DFT results

The Sn-N pair (Sn_Hf–Nᵢ) in m-HfO₂ (charge 0, spin 1/2, about C1 symmetry, nucleus: Hf with 7 O at 2.10 to 2.26 Å and 1 N at 2.25 Å, 2.25 Å from the atom with the most spin) was studied in PBEsol on HSE06 geometries, where its net spin on the atom (in its Voronoi cell) equals 0.008 electrons.
The Mg-N pair (MgSi–NC) in 4H-SiC (4H polytype, charge +1, spin 1, on the hexagonal site of C and the quasi-cubic site of Si, about Cs symmetry, nucleus: Si with 4 C at 1.85 to 1.88 Å, 1.85 Å from the atom with the most spin, mean of 2 alike, the higher in isotropic coupling's size of 2 such) was studied in r2SCAN on HSE06 geometries, where its net spin on the atom (in its Voronoi cell) equals -0.002 electrons.
Within HSE06, Ga on Si's site next to interstitial Mn in diamond cubic Si (Fd-3m) (charge 0, spin 2, about Cs symmetry, nucleus: Si with 4 Si at 2.34 to 2.43 Å and 1 Mn at 2.45 Å, 2.45 Å from the atom with the most spin) is found to have a net spin on the atom (in its Voronoi cell) of 0.024 electrons, a net s spin on the atom (in its PAW sphere) of -0.007 electrons and a net p spin on the atom (in its PAW sphere) of 0.009 electrons.
Within r2SCAN on HSE06 geometries, F on O's site next to Hf on Zr's site in monoclinic ZrO2 (P21/c) (charge 0, spin 1/2, on the O site with 3 Zr at a mean 2.09 Å, about C1 symmetry, nucleus: Zr with 7 O at 2.07 to 2.26 Å, 3.39 Å from the atom with the most spin) is found to have a net spin on the atom (in its Voronoi cell) of 0.040 electrons.